Computed values

* Mn4CoNi3 (Fmm2): PBEsol volume per atom 10.7 Å³/atom